Computed values

Compound  Space group  System  Functional  Result
Zr5RuCo4  P4/mmm  -  HSE06 hybrid DFT  average DOS within approximately ±0.2 eV of the Fermi level 0.373 states/eV per atom; degree of spin polarisation around EF 52.76 %; largest on-site spin moment 1.754 μ_B
Ti2Ta2Ru3Cu  R3m  Pt substituting for Cu, 1 in 4  rev-vdW-DF2  average DOS within approximately ±0.4 eV of the Fermi level 0.823 states/eV per atom